Computed values

- CuInSe2 (P-4m2), +3% biaxial strain in the (001) plane, other dimensions held: HSE06 hybrid DFT calculated minimum vertical band gap 0.487 eV; vs experiment: unstrained CuInSe2 (chalcopyrite, I-42d): band gap 1.02 eV (300 K)
- AlB2N2P (I-4m2), under uniaxial strain of +3% in the [110] direction, other dimensions fixed: HSE06 hybrid DFT calculated minimum vertical band gap 2.264 eV